Computed values

- HfWN [P4/nmm]: BEEF-vdW C33 461.9 GPa, C44 133.1 GPa, ν_H 0.266, longitudinal sound velocity v_l (polycrystalline) 5.481 km s⁻¹, polycrystalline transverse sound velocity 3.095 km s⁻¹, Debye temperature derived from elastic moduli 431.6 K
- hexagonal SrCu [P63/mmc, no. 194]: DFT-PBEsol C33 37.07 GPa, C44 7.70 GPa, ν_H 0.292, longitudinal sound velocity v_l (polycrystalline) 3.208 km s⁻¹, polycrystalline transverse sound velocity 1.738 km s⁻¹, Debye temperature derived from elastic moduli 186.3 K
- rhombohedral Na3VSSe3 [R3m, no. 160]: DFT-HSE06 C33 12.11 GPa, C44 6.47 GPa, ν_H 0.326, longitudinal sound velocity v_l (polycrystalline) 2.640 km s⁻¹, polycrystalline transverse sound velocity 1.342 km s⁻¹, Debye temperature derived from elastic moduli 127.7 K
- rhombohedral Na3LuCl6 [R-3, no. 148]: WC C33 35.41 GPa, C44 11.68 GPa, ν_H 0.300, longitudinal sound velocity v_l (polycrystalline) 3.414 km s⁻¹, polycrystalline transverse sound velocity 1.824 km s⁻¹, Debye temperature derived from elastic moduli 204.1 K
- ZrTaC2 [P-3m1]: HSEsol C33 570.3 GPa, C44 249.1 GPa, ν_H 0.201, longitudinal sound velocity v_l (polycrystalline) 7.578 km s⁻¹, polycrystalline transverse sound velocity 4.635 km s⁻¹, Debye temperature derived from elastic moduli 671.1 K
- trigonal InSbS3 [P3m1, no. 156]: rVV10 C33 47.42 GPa, C44 10.33 GPa, ν_H 0.349
- tetragonal V5Se4 [I4/m, no. 87]: DFT-r2SCAN C33 162.2 GPa, C44 84.33 GPa, ν_H 0.253, longitudinal sound velocity v_l (polycrystalline) 5.467 km s⁻¹, polycrystalline transverse sound velocity 3.143 km s⁻¹, Debye temperature derived from elastic moduli 413.0 K
- tetragonal CdCu8 [I4/mmm, no. 139]: DFT-PBEsol C33 184.9 GPa, C44 78.11 GPa, ν_H 0.351, longitudinal sound velocity v_l (polycrystalline) 4.810 km s⁻¹, polycrystalline transverse sound velocity 2.306 km s⁻¹, Debye temperature derived from elastic moduli 335.3 K
- tetragonal WRu8 [I4/mmm, no. 139]: DFT-PBEsol C33 499.8 GPa, C44 244.2 GPa, ν_H 0.271, longitudinal sound velocity v_l (polycrystalline) 6.593 km s⁻¹, polycrystalline transverse sound velocity 3.693 km s⁻¹, Debye temperature derived from elastic moduli 512.2 K
- tetragonal Hf2Cu2PbSiAs2 [P-4m2, no. 115]: DFT-PBEsol C33 178.5 GPa, C44 65.04 GPa, ν_H 0.273, longitudinal sound velocity v_l (polycrystalline) 4.499 km s⁻¹, polycrystalline transverse sound velocity 2.516 km s⁻¹, Debye temperature derived from elastic moduli 324.9 K
- trigonal ZrSnPtSe6 [P3m1, no. 156]: rVV10 C33 38.35 GPa, C44 11.15 GPa, ν_H 0.277
- tetragonal Ni4SnSb [P4mm, no. 99]: DFT-PBEsol C33 271.1 GPa, C44 48.31 GPa, ν_H 0.346, longitudinal sound velocity v_l (polycrystalline) 4.899 km s⁻¹, polycrystalline transverse sound velocity 2.375 km s⁻¹, Debye temperature derived from elastic moduli 329.7 K
- trigonal Cr4Mn2CAs [P-3m1, no. 164]: DFT-PBEsol C33 419.8 GPa, C44 39.12 GPa, ν_H 0.389, longitudinal sound velocity v_l (polycrystalline) 6.075 km s⁻¹, polycrystalline transverse sound velocity 2.589 km s⁻¹, Debye temperature derived from elastic moduli 391.5 K
- trigonal K2TiN2 [P-3m1, no. 164]: GAM C33 57.30 GPa, C44 3.96 GPa, ν_H 0.315
- tetragonal MoPd7 [I4/mmm, no. 139]: DFT-PBEsol C33 288.3 GPa, C44 107.9 GPa, ν_H 0.327, longitudinal sound velocity v_l (polycrystalline) 5.256 km s⁻¹, polycrystalline transverse sound velocity 2.663 km s⁻¹, Debye temperature derived from elastic moduli 363.9 K
- SbBS [R-3m]: r2SCAN+rVV10 C33 68.35 GPa, C44 12.87 GPa, ν_H 0.263
- tetragonal Ba2AlO4 [I4/mmm, no. 139]: BEEF-vdW C33 134.6 GPa, C44 37.43 GPa, ν_H 0.294, longitudinal sound velocity v_l (polycrystalline) 4.925 km s⁻¹, polycrystalline transverse sound velocity 2.659 km s⁻¹, Debye temperature derived from elastic moduli 357.0 K
- tetragonal SrNiSn2Ge [I4mm, no. 107]: HISS C33 122.8 GPa, C44 40.92 GPa, ν_H 0.267, longitudinal sound velocity v_l (polycrystalline) 4.299 km s⁻¹, polycrystalline transverse sound velocity 2.422 km s⁻¹, Debye temperature derived from elastic moduli 285.7 K
- tetragonal MoRh6Ga [P4/mmm, no. 123]: DFT-HSE06 C33 442.7 GPa, C44 198.5 GPa, ν_H 0.271, longitudinal sound velocity v_l (polycrystalline) 6.332 km s⁻¹, polycrystalline transverse sound velocity 3.551 km s⁻¹, Debye temperature derived from elastic moduli 491.9 K
- rhombohedral AlSCl [R3m, no. 160]: rev-vdW-DF2 C33 32.55 GPa, C44 6.85 GPa, ν_H 0.260
- μ-phase Ta6Ni7: DFT-PBEsol C33 422.7 GPa, C44 91.76 GPa, ν_H 0.301, longitudinal sound velocity v_l (polycrystalline) 5.192 km s⁻¹, polycrystalline transverse sound velocity 2.768 km s⁻¹, Debye temperature derived from elastic moduli 387.3 K
- Co4ZnIn3 [P4/mmm]: DFT-PBEsol C33 214.1 GPa, C44 99.37 GPa, ν_H 0.313, longitudinal sound velocity v_l (polycrystalline) 5.090 km s⁻¹, polycrystalline transverse sound velocity 2.657 km s⁻¹, Debye temperature derived from elastic moduli 369.9 K
- tetragonal V5IrSi2 [P-4m2, no. 115]: DFT-PBEsol C33 498.9 GPa, C44 123.5 GPa, ν_H 0.256, longitudinal sound velocity v_l (polycrystalline) 7.100 km s⁻¹, polycrystalline transverse sound velocity 4.064 km s⁻¹, Debye temperature derived from elastic moduli 577.7 K
- tetragonal BaSrCa2As2O [I4mm, no. 107]: DFT-PBEsol C33 88.17 GPa, C44 28.21 GPa, ν_H 0.222, longitudinal sound velocity v_l (polycrystalline) 4.755 km s⁻¹, polycrystalline transverse sound velocity 2.842 km s⁻¹, Debye temperature derived from elastic moduli 319.6 K